| Compound | Space group | Method | Energy of formation [eV per atom] |
|---|---|---|---|
| Sr3Ge2O7 | I4/mmm | r2SCAN meta-GGA | -2.6 |